Computed values

Calculations on Sr2Ag4Te3S (#38) with DFT-LDA (remark: doubtful: it includes the strain energy of another functional's geometry) yield a formation energy referenced to the I4/mmm phases of SrAg2Te2 and SrAg2S2 of 23.98 meV/atom.